## tetragonal Mg-Sc-Hf compound Mg₂Sc₂Hf (#139)
GGA-PBEsol results
DOS within ~0.2 eV of EF: 0.876 states/eV per atom

## monoclinic Ta₂Se₃ (tantalum selenide) (#11), uniaxial strain ∥ [100]: +1%
GGA-PBEsol results
DOS within ~0.2 eV of EF: 0.372 states/eV per atom
strain energy: 0.662 meV/atom
tension-positive uniaxial stress: 1.130 GPa

## rhombohedral Mn₃WO₆ (manganese tungsten oxide) (#148), uniaxial strain ∥ [112̄0]: -1%
PET-OMat-S (machine-learned potential) results
remark: not the ground state
strain energy: 0.471 meV/atom
tension-positive uniaxial stress: -1.208 GPa

## rhombohedral Zn₂SbFe₃O₈ (#166)
PET-OMat-S (machine-learned potential) results
V/N: 11.7 Å³/atom

## wolframite-type NbInO₄, uniaxial strain ∥ [010]: +0.5%
evGW@r2SCAN results
calculated minimum direct energy gap: 5.539 eV
median optical transition energy E_med: 9.594 eV

## SiGe3N4O2 (P1), +3% biaxial strain in the (001) plane
GGA-PBEsol results
avg. in-plane stress (+ = tension): 6.601 GPa

## rhombohedral RbBrCl₂ (#166), biaxial ε∥ = +2%, (0001) plane
rSCAN results
conduction-band effective mass: 1.06 m0

## monoclinic TiHfSi₄C₆ (#8)
HSE results
remark: doubtful: it includes the strain energy of another functional's geometry
heat of formation: -0.16 eV/atom

## ζ-Fe2N-type CV₂
r²SCAN results
remark: doubtful: two programs disagree under PBEsol
reflectivity R(λ = 589 nm): 57.42 %
extinction coefficient at 589 nm: 3.560

## triclinic Ti₂TaMoC₃ (titanium tantalum molybdenum carbide) (#2), P1̄ configuration, 60% heteroatomic pairs
HSE results
DOS within ~0.4 eV of EF: 0.311 states/eV per atom

## Hf4C3S (Cmmm)
rMS-RPBEl results
calculated E_gap: 0.00 eV

## orthorhombic Y₃Li₄Ge₄ (yttrium lithium germanide) (#71), fixed Y₃Cu₄Ge₄ cell
vdW-DF-cx results
DOS within ~0.4 eV of EF: 0.241 states/eV per atom

## Ni3AgCuIn3 (Pmm2)
r²SCAN results
DOS within ~0.2 eV of EF: 0.538 states/eV per atom

## monoclinic SrCF (#12), biaxial ε∥ = -1.5%, (001) plane
WC results
conduction-band effective mass: 0.81 m0

## monoclinic HgZnSe₂ (mercury zinc selenide) (#6)
r²SCAN results
calculated E_gap: 0.40 eV

## tetragonal Sn₂CuPt₂MnTi₂ (#115)
GGA-PBEsol results
mass per unit volume: 11.25 g/cm³
mean nearest-neighbour distance: 2.762 angstrom
unit-cell edge length a: 4.060 angstrom
c-axis lattice parameter: 7.539 angstrom
mean distance between the tin site and the 8 closest atoms: 2.770 angstrom